formula & symmetry & system & theory & remark & lowest antisite pair formation energy [eV] \\
\hline
CuZn2AlSe4 & I-4 & elements: metals & r²SCAN+rVV10 & - & 0.24 \\
Ag2AlBO4 & I-4 & - & DFT-r2SCAN & - & 0.65 \\
SrAg2GeS4 & I222 & - & r²SCAN+rVV10 & - & 0.90 \\
AgGa2AsSe2 & I-4m2 & - & r²SCAN+rVV10 & - & 0.97 \\
antiperovskite Fe3PdN & - & - & DFT-r2SCAN & - & 1.03 \\
Rh2Al & Pnma & - & DFT-r2SCAN & - & 1.34 \\
Hf2Fe3Si & P63/mmc & - & DFT-r2SCAN & - & 0.97 \\
PuGa4 & Imma & - & DFT-r2SCAN & - & 2.18 \\
Ag2GaAlTe4 & I-4 & - & DFT-r2SCAN & - & -0.01 \\
MnB2O4 & Pbcn & elements: metals & r²SCAN+U & - & 2.42 \\
KZnP & P63/mmc & - & DFT-r2SCAN & - & 3.56 \\
ScRhTe & F-43m & - & DFT-r2SCAN & - & 5.46 \\
BiPd2SbS2 & P21 & elements: metals & r²SCAN+rVV10 & - & -0.09 \\
PrThCo4 & Pmmm & - & DFT-r2SCAN & - & -0.03 \\
SmInS3 & Pnma & elements: metals & r²SCAN+rVV10 & - & 2.03 \\
Y2In & P63/mmc & - & DFT-r2SCAN & - & 2.05 \\
Mn13Fe2 & C2/m & elements: metals & DFT-r2SCAN & - & -0.10 \\
BaPdAl4 & Pmma & elements: metals & DFT-r2SCAN & - & 0.91 \\
tetragonal TlInSe2 & I4/mcm & - & DFT-HSE06 & - & 1.53 \\
ordered GeTe0.25Se0.75 & Pmn21 & - & r²SCAN+rVV10 & - & 1.04 \\
MnFeAs & P-62m & - & DFT-r2SCAN & - & 0.38 \\
Na3AlAs2 & Ibam & - & DFT-r2SCAN & - & 1.53 \\
Y2SiSe & I41/amd & - & r²SCAN+rVV10 & another defect is cheaper & 8.83 \\
TiZn & Fd-3m & - & DFT-r2SCAN & - & 1.00 \\